formula, case, functional, remark, net growth per cycle of copper at a deposition temperature of 400 °C [atoms/nm²]
"thermal ALD of Cu on Cu(111) from Cu(dmap)2, then SiH(CH3)3", "doses: 10 Pa for 2 s then 100 Pa for 10 s, with 5 s purges, dmap: 1-dimethylamino-2-propoxide", a mean-field microkinetic model on rev-vdW-DF2 (worse than guessing on published processes), "this model missed its lab check; depends on steps whose barriers are unknown; deposition by the precursor itself is probably false at low temperatures; the precursor already loosens a ligand as it lands; the model has no sink for the precursor's carbon, so any that stays limits growth; unlimited, CVD-like growth from an endless supply of gas, with solid Cu15Si4 favoured", 120000